| formula | space group | system | method | remark | residual (zero-temperature) resistivity [μΩ·cm] | residual resistivity per unit defect concentration [μΩ cm per % of sites] |
|---|---|---|---|---|---|---|
| cubic titanium nitride | Fm-3m | randomly distributed H_N substitutional defects, mean over directions with stationary atoms, defect-to-lattice-site ratio 12.0:100, or 24% of the nitrogen positions | PBEsol + Kubo-Greenwood | not checked against measurements | 142 | 12 |